| Formula | Symmetry | Method | Calculated E$_g$ (monolayer) [eV] |
|---|---|---|---|
| Ca$_2$IBr$_3$ | R$\bar{3}$m | HSE06 hybrid DFT | 5.64 |
| CsC$_4$O$_3$SF$_9$ | P2$_1$ | HSE06 hybrid DFT | 7.58 |